Simulation summary

Compound & System & Theory & Remark & Result \\
\hline
otherwise H-terminated Si(001)-2×1 & band of the bend of SiH bonded to three Si (2 modes per cell) at the reacting site after the step Si2H6(g) → Si2H5* + H* (at the two atoms of one dimer (bare Si and bare Si)), slab model with a cell area of 2.4 nm² & DFT-PBEsol & the product may have lower forms & mean harmonic wavenumber weighted by IR intensity 586 cm⁻¹ \\
hydroxylated m-HfO2(001) surface at a bridging OH coverage of 7.6 nm⁻² & band of the O-H stretch of hydrogen-bonded OH bonded to two Hf (3 modes per cell) at the reacting site before the step O-H* + HfCl4 → O-HfCl3* + HCl, slab model with a cell area of 1.1 nm² & rev-vdW-DF2 & such values missed their lab check in r2SCAN+rVV10 & mean harmonic wavenumber weighted by IR intensity 3247 cm⁻¹ \\
amorphous SiO2 slab bearing 4.1 OH per square nanometer of surface & band of the C-H stretch of CH2 bonded to C and N (the higher in wavenumber of 2 such; one mode per cell) at the reacting site after the step O-H* + Hf(NEtMe)4 → O-Hf(NEtMe)3* + HNEtMe, slab model with a cell area of 1.5 nm² & r2SCAN+rVV10 & such values missed their lab check in r2SCAN+rVV10; one small patch, and a learned potential made the glass; the product may have lower forms & harmonic wavenumber 2984 cm⁻¹; anharmonic wavenumber estimated from a Morse potential 2851 cm⁻¹; harmonic wavenumber after deuteration (H → D) 2208 cm⁻¹ \\
NH2/NH-terminated β-Si3N4(0001) (6.0 NH2 nm⁻², 6.0 NH nm⁻²) & band of the rock of NH2 bonded to Si (one mode per cell) at the reacting site after the step N-H* + SiH3(NiPr2) → N-SiH3* + HNiPr2, slab model with a cell area of 1.5 nm² & rev-vdW-DF2 & such values missed their lab check in r2SCAN+rVV10; the product may have lower forms; less sure, as it couples to atoms that were held & harmonic wavenumber 840 cm⁻¹ \\